Computed values

CdHgSSe (P63mc)
functional: PET-OMat-S (machine-learned potential)
incompressibility: 46 GPa

SSe3SnZn2 (Cm)
functional: DFT (PBEsol)
incompressibility: 36 GPa

CTiV (R-3m)
functional: SevenNet-0 (machine-learned potential)
incompressibility: 155 GPa

ScAl4Sb5 (I-4)
functional: SevenNet-l3i5 (machine-learned potential)
incompressibility: 43 GPa

Al6IrLa (P4/mmm)
functional: PET-OMAD-S (machine-learned potential)
incompressibility: 85 GPa

Ba2CoAuN (P4/mmm)
functional: PET-OMat-S (machine-learned potential)
incompressibility: 62 GPa

Ba3Ti2O6 (I4/mmm)
functional: DFT (PBEsol)
incompressibility: 109 GPa

YAlO2S (P4mm)
functional: PET-OMAD-S (machine-learned potential)
incompressibility: 118 GPa

AlGa2In3P6 (Pmm2)
functional: PET-OMat-S (machine-learned potential)
incompressibility: 67 GPa

NaLi2TaO4 (C2/m)
functional: SevenNet-l3i5 (machine-learned potential)
incompressibility: 51 GPa

PbS2Se2Sn3 (Cmmm)
functional: DFT (PBEsol)
incompressibility: 58 GPa

La3YAs4 (Cmmm)
functional: MACE-MPA-0 (machine-learned potential)
incompressibility: 64 GPa

AgGaZr4 (I422)
functional: PET-OMat-S (machine-learned potential)
incompressibility: 97 GPa

C2GeMg3N6 (C2/m)
functional: DFT (LDA)
incompressibility: 91 GPa

STe3Zn4 (P3m1)
functional: optB88-vdW
incompressibility: 48 GPa

Al2O6TiZn (R3)
functional: MACE-MPA-0 (machine-learned potential)
incompressibility: 188 GPa

InMgPt2 (P4/mmm)
functional: hybrid DFT (HSE06)
incompressibility: 153 GPa

AuNb2Pt (I4/mmm)
functional: DFT (PBEsol)
incompressibility: 227 GPa

SSeTi4 (P-6m2)
functional: DFT (PBEsol)
incompressibility: 130 GPa

MgHg3Se4 (P-43m)
functional: PET-OMAD-S (machine-learned potential)
incompressibility: 49 GPa

La4CuIn (P4/mmm)
functional: DFT (PBEsol)
incompressibility: 25 GPa

Mg3Zn2S4Te (P1)
functional: DFT (PBEsol)
incompressibility: 59 GPa

Cu2PtTi (Cmcm)
functional: DFT (PBEsol)
incompressibility: 188 GPa

Cd6S5Te (Cm)
functional: HSE06+D3(BJ)
incompressibility: 33 GPa